monoclinic BiUTaO6 in No. 7 was studied in DFT (r2SCAN), where its formation energy per atom equals -2.79 eV per atom.
Within hybrid DFT (HSE06), hexagonal TlInThF6 in No. 174 is found to have a formation energy per atom of -3.17 eV per atom.
Within DFT (r2SCAN), monoclinic MnFeO(PO4) in No. 15 is found to have a formation energy per atom of -2.11 eV per atom.
Within DFT (r2SCAN), hexagonal LuTaN2 in No. 194 is found to have a formation energy per atom of -1.73 eV per atom.
orthorhombic Ca2SiB7 in No. 62 was studied in DFT (r2SCAN), where its formation energy per atom equals -0.46 eV per atom.
Li4MnCrO6 in C2 was studied in r²SCAN+U, where its formation energy per atom equals -2.21 eV per atom.
Within DFT (r2SCAN), hexagonal CaAuIn in No. 189 is found to have a formation energy per atom of -0.76 eV per atom.
Within DFT (PBE), NaGd2F7 in C2/m is found to have a formation energy per atom of -3.74 eV per atom.